According to r²SCAN, GaAl3O6 in C2/m has a modulus of rigidity (G) of 104 GPa and an E of 266 GPa.
At the r²SCAN level, NiIrSi2 in Pmn21 shows a modulus of rigidity (G) of 113 GPa and an E of 287 GPa.
At the HSE06 level, tetragonal Ho3PON4 in I4/mcm, No. 140 (remark: 4f levels left out) shows a calculated minimum direct energy gap of 3.01 eV.
According to r²SCAN, orthorhombic dinickel silicide has a r.m.s. velocity on the Fermi surface of 3.98 10⁵ m/s, an ω_p (E ∥ a) of 4.44 eV, an ω_p,b of 4.54 eV and a Drude plasma frequency for E ∥ c of 4.22 eV.
At the r2SCAN+rVV10 level, orthorhombic Pd5InAl2 in Pbam, No. 55 shows a theoretical density of 9.67 g/cm3, an energy relative to competing phases of 60 meV per atom, an E_coh per atom of 4.75 eV per atom and a total density of states (TDOS) at E_F of 0.38 per eV per atom.
At the r²SCAN level, monoclinic Zr2Nb2C3 in C2/m, No. 12 shows a B_0 of 206 GPa.
According to r²SCAN, tetragonal Ru4Zn2Si3 in I4/mmm, No. 139 has a B_0 of 213 GPa.
According to HSE06, monoclinic NaLiCaZrF8 in C2, No. 5 has a calculated energy gap of 8.60 eV.